| formula | symmetry | theory | remark | result |
|---|---|---|---|---|
| CeNi2As2 | I4/mmm | r²SCAN | doubtful | density of states within about 0.2 eV of the Fermi level 1.089 states/eV per atom; spin polarisation near the Fermi level 62.83 %; largest spin moment on one atom 0.706 μB |
| cubic Laves phase LuAl2 | Fd-3m | SCAN | - | density of states within about 0.2 eV of the Fermi level 0.549 states/eV per atom |